{"compound": "Mo3SnS6Se2", "space_group": "P3m1", "method": "r2SCAN+D3(BJ)-ATM+SOC", "density of states N(E) averaged over approximately E_F ± 0.4 eV [states/eV per atom]": 0.059}
{"compound": "Nb2Hf2TiTaSi4", "space_group": "P2/m", "method": "DFT (LDA)", "density of states N(E) averaged over approximately E_F ± 0.4 eV [states/eV per atom]": 0.421}
{"compound": "MoHfTe4", "space_group": "P2", "method": "rVV10", "density of states N(E) averaged over approximately E_F ± 0.4 eV [states/eV per atom]": 0.727, "frequency of the highest optical mode at Γ in the computed cell [cm^-1]": 214.6}
{"compound": "Bi4Se3", "space_group": "R-3m", "system": "on the lattice of Sb4Se3", "method": "rVV10", "density of states N(E) averaged over approximately E_F ± 0.4 eV [states/eV per atom]": 0.189}
{"compound": "Mg2NiRh", "space_group": "P4/mmm", "method": "DFT-r2SCAN", "density of states N(E) averaged over approximately E_F ± 0.4 eV [states/eV per atom]": 0.443}
{"compound": "PbGaHf4As6", "space_group": "I-42m", "method": "rMS-RPBEl", "density of states N(E) averaged over approximately E_F ± 0.4 eV [states/eV per atom]": 0.393}
{"compound": "Al2Ga4N4SbP", "space_group": "Cm", "system": "+3% biaxial strain in the (100) plane", "method": "SOGGA", "density of states N(E) averaged over approximately E_F ± 0.4 eV [states/eV per atom]": 0.180, "ΔE vs. the undeformed cell [meV/atom]": 15.25, "mean in-plane stress σ_∥ (positive = tensile) [GPa]": 5.838}
{"compound": "Bi2Pd8PtNi", "space_group": "C2/m", "system": "at 3 GPa", "method": "vdW-DF3-opt2", "density of states N(E) averaged over approximately E_F ± 0.4 eV [states/eV per atom]": 0.873}